a-HfO2 (6.7 OH/nm²), reaction Hf(NO3)4 → Hf(NO3)3* + NO3* at a full inhibitor layer of (dimethylamino)trimethylsilane (bound by SiMe3(NMe2) + H* → SiC3H9* + C2H7N; 2.5 per nm²), less one molecule per cell,, 1.19 nm² cell, gas at 10 Pa / transition-state theory on rev-vdW-DF2//r2SCAN+rVV10 (remark: not checked against measurements; one patch of a glass that a learned potential made; with estimated vibrations) / Arrhenius Ea of the reaction from the adsorbed state at 250 °C 0.30 eV / log k (base 10, k in s⁻¹) for the surface reaction from the adsorbed state at 250 °C 10.2 / log10(k_−1/s⁻¹) for the reverse step at 250 °C 9.1 / log10 of the site-normalized forward reaction rate in s⁻¹ at 250 °C, treating the reaction as irreversible 4.0